First-principles data

CrFePd₁₄ (P4/mmm, #123) by r²SCAN -> volume per atom 15 Å^3/atom
ordered Mg₀.₅Cd₀.₅NpO₄ (Cmmm, #65) by r²SCAN -> m*h,a 37 m_0, hole mass along the b-axis 37 m_0, hole mass parallel to the c-axis 45 m_0